{"formula": "Mn2FeGe3", "sg": "Cmmm", "xc": "r2SCAN", "DOS within ~0.2 eV of EF [states/eV per atom]": 0.388, "spin polarisation in the vicinity of the Fermi level [%]": -10.36, "GH [GPa]": 83.32, "Hill-averaged Young's modulus [GPa]": 203.7, "maximum local spin moment [μ_B]": 2.493, "μ_orb of the most magnetic element [μ_B]": 0.025}